Simulation summary

HfSn3S6Se2 in C2/m, As substituting for S (next to 3 Sn), 1 in 12 by r2SCAN → net spin magnetic moment per cell 1 μB, maximum local spin moment 0.368 μB
Mo2 S1 Se2 Te1 in P-6m2, neutral antisite Mo on the Se sublattice (Mo_{Se}) (site 1 of 2), 36 atoms/cell by N12 (remark: doubtful: the moment doesn't fit the electron count, so bands are partly filled on this k-mesh) → net spin magnetic moment per cell 1.302 μB, maximum local spin moment 0.686 μB
bismuth aluminum fluoride (BiAlF6) in R-3, neutral Al-site vacancy (V_{Al}), 32 atoms/cell by r²SCAN+D3(BJ)-ATM → net spin magnetic moment per cell 3 μB, maximum local spin moment 0.294 μB
bixbyite manganic oxide in Ia-3, neutral interstitial H atom (H_{i}), 40 atoms/cell by PBEsol → net spin magnetic moment per cell 63 μB, maximum local spin moment 3.437 μB